Formula; Symmetry; System; Theory; Remark; Result
SrBi2O4; C2/m; -; HSE06 hybrid DFT; -; computed band gap energy Eg of the free-standing monolayer 4.31 eV
orthorhombic Bi2Se3; Pnma; F on Se's site, site 4c at 0.22 0.25 0.3, in the growth that favours it most; r2SCAN+rVV10 with HSE06 band edges; further charges may be stable; ΔHf (EF = E_VBM + Eg/2) 0.27 eV
Sr2Ga2S5(0 0 1); Pbca; S-terminated, with Sr beneath; r2SCAN meta-GGA; -; E_surf 0.68 J/m²
ordered Ge0.1875Si0.8125(1 2 -1); P1; GeSi7-terminated, with Ge2Si6 beneath, from the bulk band edges; r2SCAN meta-GGA; -; electron affinity 4.31 eV